First-principles data

Q: What does r²SCAN give for PuMn₂Si₂ [I4/mmm, #139]?
A: The 3p-projected electron count per Si site in the occupied bands is 3.0 and the silicon 3p band centre (filled states only, Fermi level at zero) is -3.25 eV.

Task: estimate the r2SCAN+rVV10 result for HfP₂S₆ [Fdd2, #43].
Answer: average Hf Bader charge 2.25 e, average P Bader charge 1.32 e and average S Bader charge -0.82 e

Task: estimate the r2SCAN+U+rVV10 result for Rb2WBr6 [C2/m].
Answer: bulk elastic modulus 18 GPa

Task: estimate the r²SCAN result for Pb₄LuSb₃O₁₃ [R3m, #160].
Answer: atomic volume 14.5 Å^3/atom

Q: What does r²SCAN give for KAu(N₃)₄ [C2/c, #15]?
A: The bulk elastic modulus is 15 GPa.

Task: estimate the r²SCAN result for Hf₃SnC₂ MAX phase.
Answer: heat of formation -0.95 eV/atom

Task: estimate the r²SCAN result for La6Mg23C [Fm-3m].
Answer: mean Bader atomic volume of lanthanum 28.7 Å3, mean Bader atomic volume of magnesium 24.9 Å3 and mean Bader atomic volume of carbon 19.9 Å3

Task: estimate the r²SCAN result for Lu₃Y₁₃O₂₄ [P1, #1].
Answer: slope of Eg versus pressure 17.1 meV/GPa, calculated hydrostatic deformation potential of the gap (dE_g/dlnV) -2.59 eV, calculated dE_g^dir/d ln V -2.59 eV and bulk modulus 151 GPa

Q: What does r²SCAN give for BaAg8Zn4 [I4/mmm]?
A: The nearest-neighbour spacing d(Zn–Zn) is 2.63 Å, the shortest Ag–Zn distance is 2.73 Å, the nearest-neighbour spacing d(Ag–Ag) is 2.82 Å and the shortest Ba–Ag distance is 3.36 Å.

Q: What does r2SCAN+rVV10 give for RbMgNpTe₃ [Cmcm, #63]?
A: The shortest Mg–Te distance is 2.75 Å, the shortest Np–Te distance is 3.18 Å and the shortest Rb–Te distance is 3.66 Å.

Q: What does r²SCAN give for Fe4Ni15Sb [P4/mmm]?
A: The net magnetic moment μ is 0.00 μB per atom.

Q: What does r2SCAN+rVV10 give for CsLiBr2 [P4/nmm]?
A: The elastic stiffness constant C11 is 29.3 GPa, the elastic stiffness constant C12 is 24.2 GPa, the elastic stiffness constant C13 is 5.0 GPa, the elastic stiffness constant C33 is 37.8 GPa, the elastic stiffness constant C44 is 3.8 GPa and the elastic stiffness constant C66 is 22.3 GPa.